First-principles data

According to GGA-PBEsol, a neutral vacant carbon site in tetragonal Ga2Ru2YC in P4/mmm, tetragonal (24-atom cell) has a N(E) within ~0.4 eV of EF of 0.437 states/eV per atom.

According to HSE06, indium replacing magnesium (next to 1 Ir and 8 Mg) in orthorhombic IrMg6 in Cmcm, orthorhombic (1 in 36) has a N(E) within ~0.4 eV of EF of 0.370 states/eV per atom.